Calculated properties

formula  space group  functional  remark  result
CdTe containing 10^20.6 Li atoms/cm³, grown at 1000 °C and anion richness 0.9 (0 = anion-poor, 1 = anion-rich)  -  Ours   (r²SCAN)  -  log10 hole carrier concentration (cm-3) 20.14; acceptor level measured from the valence-band edge 0.0498 eV; base-10 logarithm of the compensating charge per cubic centimeter 19.78; log10 of the solid solubility limit in atoms/cm³ 21.39; supersaturation Δμ -0.137 eV
La5Tl3  I4/mcm  PBE  -  theoretical density 8.15 g/cm3; energy above the convex hull of competing phases -21 meV/atom; energy of cohesion 3.75 eV per atom; Fermi-level density of states 1.20 per eV per atom
KLiBi2O6  P-31m  DD-r²SCANH with spin-orbit coupling  -  calculated bandgap energy 4.61 eV
pyrite-type P2Pt(100) surface  Pa-3  r²SCAN+rVV10  -  semilocal ionisation potential IP = E_vac − E_V 5.95 eV; χ (semilocal DFT) 4.43 eV
F7InPb  P21  r²SCAN+rVV10  -  formation energy -2.40 eV per atom
P2RbRu2  I4/mmm  PBE  -  formation energy -0.63 eV per atom
Si: silicon with 1 In and 2 Si added, in charge state +2, structure 867067  -  Ours   (PBEsol)  -  relative energy (starting structure = 0) -1.36 eV
AlN/GaN heterostructure at −2% strain (TiC gate, 13 ML barrier, In in layer 2 of the channel)  -  Ours   (LDA)  planes in order from the GaN  two-dimensional carrier density n_2D 18.1 10¹²/cm²; average barrier height 2.44 eV; minimum rumpling of a nitride plane 0.58 angstrom; 2DEG depth 3.48 angstrom; subband splitting ΔE 1.05 eV
BaRu2Si2  I4/mmm  PBE  -  calculated bandgap energy 0.00 eV
Be3K2Te4  C222  r²SCAN+rVV10  -  theoretical density 4.23 g/cm3; energy above the convex hull of competing phases 43 meV/atom; energy of cohesion 3.30 eV per atom
Al3Os  P42/mnm  r2SCAN  -  net spin moment 0.00 μB/atom
CaSi2Y(011) surface  Pmn21  r2SCAN  -  E_surf 1.18 J/m²
ScZrNi2Pb2  R3m  r2SCAN  -  theoretical density 9.26 g/cm3; energy above the convex hull of competing phases -11 meV/atom; energy of cohesion 4.58 eV per atom; Fermi-level density of states 0.53 per eV per atom
CaCu2Si  P63/mmc  r2SCAN  -  atomic volume 17.7 Å3/atom
BiBr2O  I4/mmm  r²SCAN+rVV10  -  atomic volume 27.5 Å3/atom
GdLa2O6Y  Pm  r2SCAN  -  theoretical density 6.81 g/cm3; energy of cohesion 7.01 eV per atom